r2SCAN with half a core hole gives an O atom (neighbours Zn at 1.84 Å (which has 3 O), Zn at 1.90 Å (4 O), In at 2.07 Å (6 O)) in amorphous InGaZnO4 of low density (4.75 g/cm³) (defect-free, quenched sample 3, 1 eV broadening, energy scale calibrated to ZnO's measured peak) (remark: such values missed their lab check; a learned potential made the glass) an O K-edge absorption onset at a cross section of 0.25 Mb of 531.77 eV, an O K-edge XAS centroid (528–548 eV) of 538.80 eV, an O K-edge XANES peak energy (peak 1 of 3) of 533.9 eV, an O K-edge absorption peak energy (2nd of 3 peaks) of 537.9 eV and an O K-edge XANES peak position (peak 3 of 3) of 541.6 eV.